Simulation summary

According to GGA-PBE, substitutional Ir on the Rh site in LiRhF₆ in R3̄ (1 in 4) has a lattice constant a of 5.215 Å, a lattice constant c of 13.62 Å, a mean distance from the doped site to its 6 nearest neighbours of 1.907 Å and a change in volume per atom of 0.871 %.
According to rVV10, substitutional As on the S site in a sheet of TlGaSSe (11.1% As) (remark: doubtful) has a work function of 5.56 eV.
At the GGA-PBEsol level, the (010) surface of monoclinic NbTe2 in C2/m (7.3 Å film) shows a surface energy of 0.78 J/m².
At the HSE level, a neutral Ga vacancy defect (site 2 of 3) in Ga₃AlN₄ in Cm (32-atom cell) (remark: doubtful) shows a theoretical widest gap near the Fermi level of 1.269 eV. Experimentally, Al0.25Ga0.75N (alloy, amorphous) has an optical gap of 4.1 eV (film, from transmission cutoff near 300 nm, UV-visible transmission).
According to GGA-PBEsol, a neutral Ti vacancy defect in TiMoAl₄ in Amm2 (under -1% of biaxial strain in the (010) plane (on the ordered crystal's own axes), 36-atom cell) has a density of states within about 0.4 eV of the Fermi level of 0.609 states/eV per atom.
According to GGA-PBEsol, substitutional Ga on the Zn site (site 3 of 3) in Mg₂Zn₃O₅ in Cm (1 in 9) has a lattice constant a of 10.75 Å, a lattice constant b of 3.249 Å, a lattice constant c of 7.897 Å, a mean distance from the doped site to its 4 nearest neighbours of 1.890 Å and a change in volume per atom of 0.879 %.
At the DFT-LDA level, substitutional O on the N site in TaMoN₂ in P3̄m1 (1 in 18) shows a density of states within about 0.4 eV of the Fermi level of 0.395 states/eV per atom.
According to SevenNet-l3i5 (machine-learned potential), the rutile MoO₂ (100) surface (11.7 Å film) has a surface energy of 1.41 J/m².
At the GGA-PBEsol level, Si₆C₄SnGe in P1 shows a density of states within about 0.4 eV of the Fermi level of 0.202 states/eV per atom.
At the GGA-PBEsol level, neutral P on the B site in InBP₂ in R3m (28-atom cell) shows a mean outward shift of the defect site's first shell of neighbours of 0.286 Å and a largest shift of a host atom of 0.415 Å.
At the DFT-LDA level, the Sb₂BiBrI₂ (100) surface in P2₁ (8.7 Å film) shows an ionization potential of 5.62 eV.
According to GGA-PBEsol, Pb2TeS in R-3m has a volume of 29.3 Å³ per atom.
At the r²SCAN level, a neutral N vacancy defect in Ge₃N₄ in I4̄3d (28-atom cell) shows a net spin moment of the cell of 1 μB and a largest spin moment on one atom of 0.086 μB.
According to DFT-LDA, an atomically thin sheet of NbBiCl in P3m1 (2 layers) has a work function of 4.09 eV.
At the GGA-PBEsol level, the P₂Te₃ (010) surface in Pnma (5.8 Å film) (remark: doubtful: it includes the strain energy of another functional's geometry) shows a surface energy of 0.33 J/m².
At the GGA-PBE level, Al2In2Sb3N in Cmm2 shows a mean distance from Al to its nearest neighbour of 1.918 Å.